Task: estimate the r2SCAN result for Sc6Se5 in P-3m1 (remark: the magnetic order is undecided).
Answer: net spin moment 0.0 μB per atom

Task: estimate the r2SCAN result for AcOF in F-43m.
Answer: net spin moment 0.0 μB per atom